{"compound": "aluminum", "space_group": "Fm-3m", "system": "vacancy-trapped argon, 1 bar Ar, equilibrium vacancies, compound phases excluded", "method": "RPBE on rescaled r2SCAN geometries", "remark": "not checked against measurements", "common logarithm of the equilibrium Ar-to-host atom ratio in solid solution at 100 °C": -76.6, "common logarithm of the equilibrium Ar-to-host atom ratio in solid solution at 400 °C": -45.3, "common logarithm of the equilibrium Ar-to-host atom ratio in solid solution at 800 °C": -30.8}